DFT results

r2SCAN meta-GGA run on Al4SnO8 (C2/m), (20-1) surface, on: cation finished: H2O adsorption energy at a metal or metalloid cation site = -1.02 eV, NH3 adsorption energy at a metal or metalloid cation site = -1.22 eV, adsorption energy difference (H2O minus NH3) at a metal or metalloid cation site = 0.20 eV